We ran G₀W₀@HSE06 with spin-orbit coupling on SrAgBi intermetallic (space group Pnma, #62) (start: HSE06) and found that its G0W0 class margin is 0.57 eV, its signed inversion gap at the G0W0 level (negative when bands are inverted) is -0.57 eV and its lasting inversion energy from one-shot GW is -0.57 eV.

When Sb3Te2S (space group P-3m1) (start: HSE06) is calculated with G₀W₀@HSE06 with spin-orbit coupling, the G0W0 class margin is 0.34 eV and the signed inversion gap at the G0W0 level (negative when bands are inverted) is -0.34 eV.

We ran G0W0's levels and their symmetry (from r2SCAN, with HSE06's spin-orbit coupling) on the calcium tin telluride CaSn3Te4 (space group Pm-3m, #221) (start: r²SCAN) and found that its G0W0 class margin is 0.17 eV and its signed inversion gap at the G0W0 level (negative when bands are inverted) is 0.17 eV.

When the cadmium indium bismuth telluride CdInBiTe (space group P2/m, #10) (start: HSE06) is calculated with G₀W₀@HSE06 with spin-orbit coupling, the G0W0 class margin is 0.63 eV, the signed inversion gap at the G0W0 level (negative when bands are inverted) is 0.63 eV and the lasting inversion energy from one-shot GW is 0.63 eV.